Calculated properties

When the point defect Pd_{Pt} in Ni2PtZr2 (P4/mbm, no. 127) (substituted fraction x = 1/6) is calculated with r2SCAN+rVV10+SOC, the N(E) within ~0.4 eV of E_F is 0.639 states/eV per atom.